| compound | symmetry | system | theory | remark | conduction-band effective mass [m0] |
|---|---|---|---|---|---|
| Ca2TeSe | P4/nmm, No. 129 | 4 + 4 superlattice | DFT (PBEsol) | doubtful | 0.34 |
| RbKNb2O6 | P4mm, No. 99 | 1 + 1 superlattice | BLYP | doubtful | 0.50 |
| Sn4SSeTe2 | Pm, No. 6 | - | rev-vdW-DF2 | - | 0.21 |
| Mg2RbAgF6 | P4/mmm | 2 + 2 superlattice | DFT (PBE) | - | 0.76 |